First-principles data

At the GGA-PBEsol level, the (100) surface of ZrNi$_2$Si$_2$ (I4/mmm, tetragonal) (film thickness 7.5 Å) shows a density of states within about 0.2 eV of the Fermi level of 0.870 states/eV per atom.